First-principles data

At the r²SCAN+rVV10 shifted to the HSE06 gap level, C$_{11}$H$_{17}$NO$_{6}$ [P2$_{1}$] shows a n(0) of 1.57, an electronic contribution to the dielectric constant of 2.47, a RI at 589 nm of 1.59, a double refraction at long wavelengths of 0.043, a birefringence Δn at 589 nm of 0.045 and an Abbe number of 69. According to r²SCAN shifted to the HSE06 gap, BaCd(SeO$_{3}$)$_{2}$ [Pnma] has a n(0) of 1.86, an electronic contribution to the dielectric constant of 3.45, a RI at 589 nm of 1.89, a double refraction at long wavelengths of 0.044, a birefringence Δn at 589 nm of 0.048 and an Abbe number of 35. At the r²SCAN+rVV10 shifted to the HSE06 gap level, C7H5N3O6 [P-1] shows a n(0) of 1.84, an electronic contribution to the dielectric constant of 3.38, a RI at 589 nm of 1.91, a double refraction at long wavelengths of 0.309, a birefringence Δn at 589 nm of 0.362 and an Abbe number of 16. According to r²SCAN+rVV10 shifted to the HSE06 gap, YAuSnTe3 [P21/m] has a n(0) of 3.84, an electronic contribution to the dielectric constant of 14.7, a RI at 589 nm of 5.17, a double refraction at long wavelengths of 0.417, a birefringence Δn at 589 nm of 0.922 and a direct absorption onset at α = 1 μm⁻¹ of 1.16 eV. According to r²SCAN+U shifted to the HSE06 gap, KPbCeCl6 [P-31c] has a n(0) of 1.63, an electronic contribution to the dielectric constant of 2.66, a RI at 589 nm of 1.65, a double refraction at long wavelengths of 0.040, a birefringence Δn at 589 nm of 0.043 and an Abbe number of 49. At the r²SCAN+U+rVV10 shifted to the HSE06 gap level, Na2MoBr6 [R-3] shows a n(0) of 2.13, an electronic contribution to the dielectric constant of 4.52, a RI at 589 nm of 2.02, a double refraction at long wavelengths of 0.046, a birefringence Δn at 589 nm of 0.144 and a direct absorption onset at α = 1 μm⁻¹ of 1.45 eV. According to r²SCAN+U shifted to the HSE06 gap, FeVO$_{4}$·H$_{2}$O [P$\bar{1}$] has a n(0) of 2.04, an electronic contribution to the dielectric constant of 4.16, a RI at 589 nm of 2.12, a double refraction at long wavelengths of 0.072, a birefringence Δn at 589 nm of 0.083 and an Abbe number of 16. According to r²SCAN shifted to the HSE06 gap, the calcium magnesium tin oxide CaMgSnO$_{4}$ [Imma] has a n(0) of 1.80, an electronic contribution to the dielectric constant of 3.23, a RI at 589 nm of 1.83, a double refraction at long wavelengths of 0.054, a birefringence Δn at 589 nm of 0.058 and an Abbe number of 39. According to r²SCAN shifted to the HSE06 gap, Ca10AlTi8NbSi10O50 [P-1] has a n(0) of 1.92, an electronic contribution to the dielectric constant of 3.69, a RI at 589 nm of 1.96, a double refraction at long wavelengths of 0.144, a birefringence Δn at 589 nm of 0.166 and an Abbe number of 29. According to r²SCAN+rVV10 shifted to the HSE06 gap, Li6CaI8 [Fm-3m] has a n(0) of 2.00, an electronic contribution to the dielectric constant of 3.98, a RI at 589 nm of 2.05, an Abbe number of 25, a direct absorption onset at α = 1 μm⁻¹ of 5.23 eV and a calculated absorption onset relative to the band gap of 0.06 eV. At the r²SCAN+U+rVV10 shifted to the HSE06 gap level, Cs3Mn2Br2Cl5 [I4/mmm] shows a n(0) of 1.76, an electronic contribution to the dielectric constant of 3.11, a RI at 589 nm of 1.79, a double refraction at long wavelengths of 0.010, a birefringence Δn at 589 nm of 0.011 and an Abbe number of 37. At the r²SCAN shifted to the HSE06 gap level, K4OsO4 [I4/m] shows a n(0) of 1.88, an electronic contribution to the dielectric constant of 3.55, a RI at 589 nm of 1.96, a double refraction at long wavelengths of 0.179, a birefringence Δn at 589 nm of 0.203 and a direct absorption onset at α = 1 μm⁻¹ of 2.33 eV. According to r²SCAN shifted to the HSE06 gap, the sodium manganese sulfide NaMnS$_{2}$ [Pmn2$_{1}$] has a n(0) of 2.65, an electronic contribution to the dielectric constant of 7.02, a RI at 589 nm of 3.08, a double refraction at long wavelengths of 0.599, a birefringence Δn at 589 nm of 1.174 and a direct absorption onset at α = 1 μm⁻¹ of 1.57 eV. At the r²SCAN shifted to the HSE06 gap level, CuScS2 [P2/m] shows a n(0) of 2.89, an electronic contribution to the dielectric constant of 8.38, a RI at 589 nm of 3.41, a double refraction at long wavelengths of 0.091, a birefringence Δn at 589 nm of 0.200 and a direct absorption onset at α = 1 μm⁻¹ of 2.24 eV. At the r²SCAN shifted to the HSE06 gap level, the calcium zirconium titanium nitride Ca$_{2}$ZrTiN$_{4}$ [P2/m] shows a n(0) of 2.99, an electronic contribution to the dielectric constant of 8.93, a RI at 589 nm of 3.74, a double refraction at long wavelengths of 0.245, a birefringence Δn at 589 nm of 0.269 and a direct absorption onset at α = 1 μm⁻¹ of 1.75 eV. At the r²SCAN+rVV10 shifted to the HSE06 gap level, Nb$_{3}$TeBr$_{4}$Cl$_{3}$ [P3m1] shows a n(0) of 2.59, an electronic contribution to the dielectric constant of 6.71, a RI at 589 nm of 2.51, a double refraction at long wavelengths of 0.314, a birefringence Δn at 589 nm of 0.280 and a direct absorption onset at α = 1 μm⁻¹ of 1.59 eV.